Calculated properties

Q: What does DFT-PBEsol give for the (110) AlNb6Sb surface (space group Pm-3, No. 200)?
A: The surface formation energy is 2.2 J m-2.

Task: estimate the r2SCAN+rVV10 result for AgCdInS3 (space group Cm, No. 8).
Answer: bulk modulus B0 62 GPa

Task: estimate the HSE06+D3 result for AgAsO3 (space group R-3, No. 148).
Answer: calculated min. direct gap 2.34 eV, D_calc 6.60 g/cc and signed distance to the hull of all other phases (positive above) -45 meV per atom

Task: estimate the DFT (r2SCAN) result for the (10-1) IrLiO6Tl2 surface (space group P21/c, No. 14).
Answer: surface formation energy 0.7 J m-2